Calculated properties

Crystal & Symmetry & Case & Method & Remark & Result \\
\hline
Sc4RhCu2Ga & R-3m & (10-10) surface, 6.6 Å film & HSE06 & - & electron work function 3.4 eV \\
Hf4Mn2FeCo5 & C2/m & - & HISS & doubtful: it includes the strain energy of another functional's geometry & ΔE$_{mix}$ vs. R-3m Hf$_{2}$MnCo$_{3}$ and R-3m Hf$_{2}$MnFe$_{3}$ -8.447 meV per atom \\
trigonal Al$_{3}$Ga$_{2}$InP$_{6}$ & P3m1, no. 156 & neutral Va$_{\mathrm{In}}$, 48-atom supercell & PBEsol+SOC & - & largest single-site spin moment (m$_{max}$) 0.263 μ_B; largest absolute orbital contribution to an atom's magnetic moment 0.002 μ_B \\
MgLa2Ga2 & P4/mbm & Zn substituting for Ga, 1 in 12 & PBEsol & - & DOS near E$_{F}$ (about ±0.4 eV) 1.073 states/eV per atom \\
orthorhombic As$_{3}$Ba$_{4}$Mg$_{4}$O$_{2}$P & Amm2, no. 38 & - & LDA & doubtful: it includes the strain energy of another functional's geometry & formation enthalpy -1.7 eV/atom \\
hexagonal Sb$_{2}$Ti$_{6}$V & P-62m, no. 189 & Pb$_{\mathrm{Sb}}$, 1 of 6 replaced & PET-OMAD-S (machine-learned potential) & - & substitution energy 1.3 eV \\
Sr2AuGe3 & Fmmm & - & r2SCAN & - & a 8.648 Å; lattice constant b 9.285 Å; length of lattice vector c 14.96 Å \\
rhombohedral Ga$_{2}$InRuSc$_{4}$ & R-3m, no. 166 & - & SCAN+rVV10 & - & DOS near E$_{F}$ (about ±0.4 eV) 0.418 states/eV per atom \\
orthorhombic B$_{4}$La$_{2}$Rh$_{5}$ & Fmmm, no. 69 & - & r2SCAN & - & DOS near E$_{F}$ (about ±0.4 eV) 0.324 states/eV per atom \\
YbZnPb & P63mc & (10-10) surface, 12.2 Å film & PBEsol & - & electron work function 4.3 eV \\
tetragonal Cd$_{2}$Hg$_{2}$MgSe$_{5}$ & I-4m2, no. 119 & - & PBEsol & - & bulk elastic modulus 51 GPa \\
NbO-type NW & - & C$_{\mathrm{N}}$, 1 of 12 replaced & r2SCAN & - & a 4.109 Å; average distance from the dopant site to its 4 nearest neighbors 2.046 Å; change in cell volume per atom 0.591 % \\